Calculated properties

[HSE06] elpasolite-type K2LiFeF6, neutral fluorine interstitial (F_i), 30-atom cell, from the pure elements (remark: doubtful: it includes the strain energy of another functional's geometry): E_form = 2.41 eV
[LAK] Nb3Cr in Fm-3m, neutral Cr vacancy, 32-atom cell, Nb-rich (remark: doubtful: it includes the strain energy of another functional's geometry): E_form = 3.13 eV
[SevenNet-0 (machine-learned potential)] MgCdZn6S8 in P-42m, tetragonal, neutral zinc on the sulfur site (Zn_S) (next to 1 Mg and 3 Zn), 32-atom cell, from the pure elements: E_form = 3.72 eV
[r²SCAN] NbRh5Si in P4/mmm, tetragonal, neutral silicon vacancy (V_Si), 28-atom cell, from the pure elements: E_form = 4.68 eV
[r2SCAN+D3(BJ)] HfSnS2Te2 in P-3m1, trigonal, neutral hydrogen in an interstitial position (H_i), 24-atom cell, from the pure elements: E_form = 0.76 eV
[r2SCAN+rVV10] Ti6RuAlC4 in P-6m2, hexagonal, neutral carbon vacancy (V_C) (site 2 of 2), 48-atom cell, from the pure elements: E_form = 2.04 eV
[HSE06] ScZr2InN in P4/mmm, tetragonal, neutral oxygen in an interstitial position (O_i), 30-atom cell, from the pure elements (remark: doubtful: it includes the strain energy of another functional's geometry): E_form = -3.92 eV
[PBEsol] TiMnGaC in P-6m2, hexagonal, neutral carbon vacancy (V_C), 32-atom cell, from the pure elements: E_form = 2.22 eV
[r²SCAN] Cd5ZnS4Te2 in P3m1, neutral Cd vacancy (site 2 of 5), 36-atom cell, from the pure elements: E_form = 1.92 eV
[HSE06+D3(BJ)] Hf2VS3Se3 in P1, triclinic, neutral selenium vacancy (Vac_Se) (site 2 of 3), 36-atom cell, from the pure elements (remark: doubtful: it includes the strain energy of another functional's geometry): E_form = 0.44 eV
[r²SCAN] ferroelectric LN in R3c, rhombohedral, neutral fluorine in an interstitial position (F_i), 40-atom cell, from the pure elements: E_form = 0.25 eV
[LAK] LuGe2TaO8 in I-4, neutral Ge vacancy (site 2 of 2), 24-atom cell, from the pure elements (remark: doubtful: it includes the strain energy of another functional's geometry): E_form = 10.78 eV
[GAM] NiTeS, neutral nickel vacancy (V_Ni) in a sheet, 36-atom cell, from the pure elements (remark: doubtful: it includes the strain energy of another functional's geometry): E_form = -0.64 eV
[LDA] MgZn7S7Te in P1, triclinic, neutral sulfur vacancy (V_S) (site 3 of 7), 32-atom cell, from the pure elements (remark: doubtful: it includes the strain energy of another functional's geometry): E_form = 4.25 eV
[PBEsol] AgGaGeSe4 in I-4, tetragonal, neutral silver vacancy (V_Ag), 56-atom cell, from the pure elements: E_form = 1.08 eV
[rev-vdW-DF2] SrBi2ZrO6 in R3, neutral Zr vacancy, 40-atom cell, from the pure elements (remark: doubtful: it includes the strain energy of another functional's geometry): E_form = 12.25 eV
[HSE06] SnSTe in C2, monoclinic, neutral hydrogen in an interstitial position (H_i), 24-atom cell, from the pure elements (remark: doubtful: it includes the strain energy of another functional's geometry): E_form = 0.02 eV
[SCAN] Hf2CrIn in P4/mmm, tetragonal, neutral oxygen in an interstitial position (O_i), 32-atom cell, from the pure elements (remark: doubtful: it includes the strain energy of another functional's geometry): E_form = -2.37 eV
[LDA] cesium aluminum chloride (CsAlCl4) in Pnma, orthorhombic, neutral aluminum vacancy (V_Al), 24-atom cell, from the pure elements (remark: doubtful: it includes the strain energy of another functional's geometry): E_form = 7.69 eV
[PBEsol] Sc5In2GaN8 in Cm, monoclinic, neutral nitrogen vacancy (V_N) (site 6 of 8), 32-atom cell, from the pure elements: E_form = 2.43 eV
[r2SCAN+D3(BJ)+SOC] Au12Ag3Ga in P4/mmm, tetragonal, neutral gold vacancy (V_Au) (site 3 of 5), 32-atom cell, from the pure elements (remark: doubtful: it includes the strain energy of another functional's geometry): E_form = 1.02 eV
[PBEsol] RhPtPdSn in Pmmm, neutral Pt vacancy, 32-atom cell, from the pure elements: E_form = 1.43 eV
[r²SCAN] Au3GaAl2 in P2_1/m, monoclinic, neutral aluminum interstitial (Al_i), 24-atom cell, from the pure elements: E_form = 1.43 eV
[r²SCAN] Ag15InSn4 in P4/mmm, neutral O interstitial, 40-atom cell, from the pure elements (remark: doubtful): E_form = -0.55 eV